Computed values

We ran r²SCAN on PdRb2F6 (space group Fm-3m) and found that its static dielectric constant is 4.9. When TaLa3O7 (space group P-1) is calculated with r²SCAN, the static dielectric constant is 34.7. When Hg3Te2Cl2 (space group I2_13) is calculated with r2SCAN and r2SCAN+rVV10, the static dielectric constant is 20.6. We ran r2SCAN and r2SCAN+rVV10 on C5H11KO8S (space group P2_1) and found that its static dielectric constant is 4.5.